First-principles data

According to PBEsol, Pca2₁ HfO2 with La on 6.25% and Ta on 6.25% of the cation sites ((001) film at +2% biaxial strain, one quasi-random Hf28La2Ta2O64 cell, uniform polarization reversal through the tetragonal structure) (remark: not checked against measurements; the tetragonal structure is no minimum here, so the path may pass by others) has a total energy change on polarization reversal with the dopant configuration frozen of -5.9 meV per formula unit and a c-axis spontaneous polarization, half the polarization change on switching of 44.0 μC cm⁻². According to PBEsol, Pca2₁ HfO2 with Y on 3.12% and V on 3.12% of the cation sites (stress-free, one quasi-random Hf30YVO64 cell, uniform polarization reversal with the polar and spacer layers swapping roles) (remark: not checked against measurements) has a total energy change on polarization reversal with the dopant configuration frozen of -0.7 meV per formula unit and a c-axis spontaneous polarization, half the polarization change on switching of 50.5 μC cm⁻². According to r²SCAN, polar orthorhombic (Pca21) Hf0.5Zr0.5O2 with Ba on 3.12% of the cation sites and compensating vacancies on 1.56% of the O sites ((001) film at +1% biaxial strain, one quasi-random Zr16Hf15BaO63 cell, uniform polarization reversal through the tetragonal structure) (remark: not checked against measurements; the tetragonal structure is distorted) has a total energy change on polarization reversal with the dopant configuration frozen of 42.9 meV per formula unit and a c-axis spontaneous polarization, half the polarization change on switching of 41.9 μC cm⁻². According to r2SCAN+rVV10, polar o-HfO2 with 6.25% of the cations replaced by Sn ((001) film at +2% biaxial strain, one quasi-random Hf30Sn2O64 cell, uniform polarization reversal through the tetragonal structure) (remark: not checked against measurements; the tetragonal structure is no minimum here, so the path may pass by others) has a total energy change on polarization reversal with the dopant configuration frozen of 1.3 meV per formula unit and a c-axis spontaneous polarization, half the polarization change on switching of 43.5 μC cm⁻².